| Formula | Symmetry | Case | Theory | Remark | Result |
|---|---|---|---|---|---|
| monoclinic TaTi3C | C2/m | point defect F_C, 1 in every 6 substituted | hybrid DFT (HSE06) | doubtful: it relaxed to a cell whose proportions differ from the given one's by over 8% | average DOS within approximately ±0.4 eV of the Fermi level 0.608 states/eV per atom |
| Ca3ZnO4 | Pmn21 | neutral Zn-on-Ca antisite (site 1 of 2), 32-atom cell | hybrid DFT (HSE06) | - | average outward displacement of the defect's nearest neighbors -0.109 Å; maximum displacement of a host atom from its unrelaxed position 0.268 Å |
| trigonal ordered Hf0.75Ti0.25S0.5Se1.5 | P3m1 | point defect Va_Hf⁰ (site 1 of 3), 48-atom supercell, elemental reference states | PET-OMat-S+D3(BJ) (machine-learned potential) | - | E_f 6.84 eV |
| monoclinic In2SrBa2AsP3 | Cm | - | DFT-PBEsol | - | mixing energy relative to Ba2SrIn2As4 and Ba2SrIn2P4 in the C2/m structure 4.682 meV atom⁻¹ |
| monoclinic Ni5Fe2 | C2/c | (100) facet, 10.9 Å thick film | EAM (force field) | - | E_surf 2.08 J/m2 |
| coesite (silicon dioxide) | - | point defect Bi_Si (site 2 of 2), 1 in every 8 substituted | hybrid DFT (HSE06) | - | energy of substitution 8.06 eV |
| tetragonal Al3ZnAg4Sr2 | P-4m2 | point defect Va_Al⁰ (5-fold site), 40-atom supercell, elemental reference states | hybrid DFT (HSE06) | doubtful: it includes the strain energy of another functional's geometry | E_f 0.51 eV |
| monoclinic GaIn2P2Sb | Cm | - | LAK | - | calculated bandgap energy 1.14 eV |
| rhombohedral InAgSeTe | R3m | - | BEEF-vdW | - | average DOS within approximately ±0.4 eV of the Fermi level 0.281 states/eV per atom |
| Hf2Zr2C3 | P-1 | N substituting for C (next to 3 Hf and 3 Zr), 1 in 12 | DFT (r2SCAN) | - | energy of substitution -1.86 eV |
| rhombohedral W3Ta4 | R-3m | vanadium incorporated on the Ta sublattice (next to 5 Ta and 3 W), 1 in every 16 substituted | DFT-PBEsol | - | average DOS within approximately ±0.4 eV of the Fermi level 0.837 states/eV per atom |
| hexagonal Sn2Al3PtCa3 | P-62m | (10-10) facet, 12.5 Å thick film | DFT-PBEsol | - | calculated bandgap energy 0.00 eV |